Computed values

r2SCAN meta-GGA gives a (0001) film of Ru2IrO6 (about 8 Å thick ({111} on the underlying cubic axes), with Se for the outermost O) a density of electronic states g(E) within roughly 0.2 eV on either side of the Fermi level of 0.415 states/eV per atom, a spin polarisation in the vicinity of the Fermi level of -98.39 % and a maximum site-projected spin moment of 1.267 Bohr magnetons.
r2SCAN-L gives monoclinic Ca2YO3 in #12 a calculated bandgap of 0.00 eV.
HSE06 hybrid DFT gives the (1 1 0) facet of tetragonal Y3PdAg2 in #123 (7.5-Å-thick slab) a density of electronic states g(E) within roughly 0.2 eV on either side of the Fermi level of 0.691 states/eV per atom.
PBEsol+DMFT predicts that a Mn-on-Al substitution (Mn_Al) (site 1 of 2) in D022 VAl3 in #139 (x_Mn = 6.67%) has a largest local d moment surviving at long times in the paramagnet of 3.309 Bohr magnetons and a maximum equal-time d-shell moment of 3.495 Bohr magnetons.
HSE06+D3(BJ) predicts that P substituting for Te (site 2 of 3) in Sb4Se3Te3 in Cm (1 in 9) (remark: doubtful: it includes the strain energy of another functional's geometry) has a substitution energy of 1.02 eV.
optB86b-vdW gives the (1 0 0) facet of orthorhombic CaMgGe in #62 (11.1-Å-thick slab) (remark: doubtful: it includes the strain energy of another functional's geometry) a surface energy of 0.98 J/m².
DFT (PBEsol) predicts that Cs2I3Br in Cm has an elastic Debye temperature θ_D of 72.77 K.
r2SCAN meta-GGA predicts that HfZr3V4C6N2 in Pm (remark: doubtful: the cells may differ in a second way, such as a distortion that only some of them made, so their differences needn't come from the stated change) has a density of electronic states g(E) within roughly 0.4 eV on either side of the Fermi level of 0.400 states/eV per atom and a Hf2V2C3N–Zr2V2C3N mixing energy (R-3m endmembers as reference) of 0.339 meV/atom.
DFT (PBEsol) predicts that NaAgCdSe2 in P3m1 has a volume of 23.4 A^3/atom.
DFT (PBEsol) gives the (11-20) facet of trigonal KRuTeO6 in #149 (10.4-Å-thick slab) (remark: not the ground state) a maximum site-projected spin moment of 1.341 Bohr magnetons.
DFT (PBEsol) predicts that a Zr-on-Hf substitution (Zr_Hf) in rhombohedral MgV2HfO6 in #146 (1-in-4 replacement) has a substitution energy of 0.10 eV.
MACE-MPA-0 (machine-learned potential) predicts that a neutral missing Ga atom (V_Ga) (site 2 of 2) in rhombohedral Ga6AlAs7 in #146 (42-atom cell, chemical potentials of the pure elements) has a formation energy E_f of 2.25 eV.
HISS gives the (11-20) facet of trigonal BeCdSSe in #156 (17.1-Å-thick slab) a conduction band minimum below the vacuum level of 3.12 eV.
When GaP (zincblende, F-43m) is measured, the electron affinity is 3.8 eV (298 K). SCAN+rVV10 predicts that the (0 0 1) facet of tetragonal GaP in #136 (3.8-Å-thick slab) has a conduction band minimum below the vacuum level of 3.74 eV.
DFT (PBEsol) predicts that the (001) surface of Ru4Ir4Ni in I4/mmm (3.8 Å film) has a calculated bandgap of 0.00 eV.
HSE06 hybrid DFT predicts that a neutral Yb vacancy in Ba2YbReO6 in Fm-3m (40-atom cell, from the pure elements) (remark: doubtful: it includes the strain energy of another functional's geometry) has a formation energy E_f of 3.15 eV.
HSE06 hybrid DFT predicts that the (1 0 0) facet of tetragonal ordered Sn0.5Ge3.5C in #119 (7.4-Å-thick slab) has a density of electronic states g(E) within roughly 0.2 eV on either side of the Fermi level of 0.167 states/eV per atom.
rVV10 gives an I-on-Te substitution (I_Te) (6-fold site) in Bi2Te3-type In2Te3 (1-in-21 replacement) a substitution energy of -0.96 eV.
HISS gives the (1 0 1) facet of tetragonal Cr2CoB2 in #127 (6.5-Å-thick slab) a calculated bandgap of 0.00 eV.
r2SCAN meta-GGA predicts that orthorhombic Cu12Ga3Ge in #42 has an avg. distance from Ga to its 12 NNs of 2.584 angstrom.
HSE06 hybrid DFT gives an O-on-B substitution (O_B) in orthorhombic SrRh2B2 in #70 (1-in-12 replacement) a substitution energy of 0.10 eV.
r2SCAN meta-GGA gives a Pt-on-Ti substitution (Pt_Ti) in tetragonal TiAu2 in #139 (1-in-9 replacement) a substitution energy of 2.04 eV.
DFT (PBEsol) gives the (0001) facet of hexagonal SnBr2 in #176 (8.8-Å-thick slab) a conduction band minimum below the vacuum level of 3.58 eV.
BLYP gives a Sb-on-Te substitution (Sb_Te) in cubic ordered Mg0.25Cd0.75Te in #215 (1-in-16 replacement) (remark: doubtful: it includes the strain energy of another functional's geometry) a substitution energy of 1.67 eV.